DFT results

RhNi3Si2 (Pmc21), (010) surface, 13.8 Å film by HISS (remark: doubtful: it includes the strain energy of another functional's geometry) → surface energy 2.40 J/m2
Li2TlMnBr6 (lithium thallium manganese bromide) (P-1, #2), (100)-oriented surface, slab thickness = 5.2 Å by r2SCAN → surface energy 0.15 J/m2
Cr2As (chromium arsenide) (P4/nmm, #129) by TASK → magnetic moment 1.75 μB/atom
intermetallic Mn2Fe3Ni3 (P4mm, #99), neutral manganese vacancy (next to 4 Fe and 8 Ni), supercell size: 32 atoms by r2SCAN → density of states within about 0.4 eV of the Fermi level 0.716 states/eV per atom, spin polarisation near the Fermi level -54.46 %, net spin moment of the cell 67.44 μB, largest spin moment on one atom 3.663 μB
BaV2F12 (barium vanadium fluoride) (P1, #1), two-dimensional (2D) nanosheet, 2L by HSE06+D3(BJ) → ionization potential 11.57 eV
intermetallic Hf4RuRh3 (I4/mmm, #139), tantalum substitutional on hafnium, substitution level 1/16 by LDA (remark: doubtful: it includes the strain energy of another functional's geometry) → substitution energy 1.27 eV
ScInAl2N4 (P3m1), neutral Li interstitial, 32-atom cell by r2SCAN (remark: doubtful) → net spin moment of the cell 0.124 μB, largest spin moment on one atom 0.022 μB
PdNiF6 (R-3), (11-20) surface, 7.4 Å film by HSE06 → largest spin moment on one atom 1.795 μB